DFT results

Crystal	Space group	System	Theory	E_vac − EF [eV]	measured
tetragonal Ac2MgNi2(2 0 1) slab	P4/mbm	no spin	DFT (r2SCAN)	2.76	-
orthorhombic ZrVP(1 0 1) slab	Pnma	-	r²SCAN+rVV10	3.59	-
cubic LaIrSi(1 0 0) slab	P213	-	DFT (r2SCAN)	3.38	-
cubic SrPtSi(1 0 0) slab	P213	-	DFT (r2SCAN)	3.30	-
orthorhombic Nd3Cu4Ge4(1 1 4) slab	Immm	-	DFT (r2SCAN)	3.75	-
C49 titanium disilicide(1 3 0) slab	Cmcm	-	DFT (PBE)	4.28	TiSi2 (Fddd): work function 3.95 eV
hexagonal Ti2CdN(10-12) slab	P63/mmc	-	DFT (r2SCAN)	3.58	-
CsCl-type HfPt(2 1 1) slab	-	-	DFT (PBE)	3.82	-
hexagonal AcAlSi(11-20) slab	P-6m2	-	DFT (r2SCAN)	3.64	-
orthorhombic KAu3Sn3(1 0 1) slab	Pmmn	-	DFT (r2SCAN)	3.48	-
hexagonal RaRh(10-10) slab	P63/mmc	-	DFT (r2SCAN)	1.93	-
cubic ReGa4(1 1 0) slab	Im-3m	-	DFT (r2SCAN)	3.58	-